Q: What does r2SCAN with HSE06 band edges give for VSi2/Si(110), with Te segregated at the interface (remark: this method failed its lab check)?
A: The electron barrier is 0.28 eV and the hole barrier is 0.84 eV.